First-principles data

## ThCoGa₄ (space group Cmcm)
r²SCAN results
shortest Co–Ga bond length: 2.31 angstrom
smallest gallium–gallium separation d_min: 2.54 angstrom
shortest Th–Ga bond length: 3.02 angstrom

## ThGa (space group Pnma)
r²SCAN results
density of states at the Fermi level with spin-orbit coupling: 0.74 per eV per atom